crystal; symmetry; system; functional; computed energy band gap [eV]; lab value
LiF; Fm-3m; +1% uniaxial strain along [001]; WC; 9.1; unstrained LiF (Fm-3m): band gap = 13.6 eV (direct)
BaMg2As2; P-3m1; on the lattice of BaMg2Sb2; PBE0@PBE; 2.1; -